Calculations on the (010) surface of Ca5Ga2N4 (space group Cmce) (ending in half a plane of Ca over N and Ga) with DFT (r2SCAN) yield a scalar surface stress ½ Tr f (positive if tensile) of 1.0 N/m.

With DFT (r2SCAN), we obtain for the (100) surface of HfTaFe4 (space group F-43m) (ending in half a plane of Hf over 2 Fe) a scalar surface stress ½ Tr f (positive if tensile) of 2.1 N/m.

Calculations on the (101) surface plane of tetragonal CaPt₂Al₂ (space group I4/mmm) (outermost layer a half-occupied layer of Ca, subsurface Al) with DFT (r2SCAN) yield a scalar surface stress ½ Tr f (positive if tensile) of 0.7 N/m.

With DFT (r2SCAN), we obtain for the (110) surface of Mo9Se11 (space group Cmcm) (ending in Se over Mo, 2 Se, Se, 2 Mo and 2 Mo) a scalar surface stress ½ Tr f (positive if tensile) of 0.2 N/m.